Calculated properties

* two-step (AB) thermal ALD of W on single-crystal W(110), A = WCl$_{6}$, B = HCOOH, doses: 10 Pa for 2 s then 100 Pa for 10 s, with 5 s purges: a mean-field microkinetic model on RPBE//rev-vdW-DF2 (worse than guessing on published processes) (remark: this model missed its lab check; saturation is unsure, as dense layers rebuild the surface; no growth of W, with solid WCl2 favoured; that may be false, as this functional puts deposition too far uphill) net W growth per cycle (100 °C) 0.00 atoms/nm², net W growth per cycle (200 °C) 0.00 atoms/nm²